Formula; Symmetry; System; Functional; Result
ordered HfSe2.5S0.5; Pm, No. 6; -; HSE06+D3(BJ); theoretical min. direct gap 1.339 eV
Nb4Se10W; R3m, No. 160; -; r2SCAN+rVV10; "lattice constant a 3.431 Å; c-axis lattice parameter 96.35 Å; ρ 6.821 g/cm3; average nearest-neighbor distance 2.586 Å"
Na2Se4SiZn; I-4, No. 82; pressurized to 2 GPa; CAM-B3LYP; theoretical Eg 5.95 eV
Al12CoNi; P-1, No. 2; -1.2% [001] uniaxial strain; GAM; mean atomic volume 14.4 Å^3/atom
Tl2BiO5; C2/c; -2.25% uniaxial strain along [100]; HSE06 hybrid DFT; theoretical Eg 0.00 eV
Pd3Pt9Al4; Amm2; -; TASK; density of states N(E) averaged over approximately EF ± 0.4 eV 0.511 states/eV per atom
N2S6V; R3, No. 146; -; rev-vdW-DF2; formation energy 0.02 eV/atom
N3Zr4; R-3m, No. 166; -; PET-MAD-S 1.6 (machine-learned potential); B0 164 GPa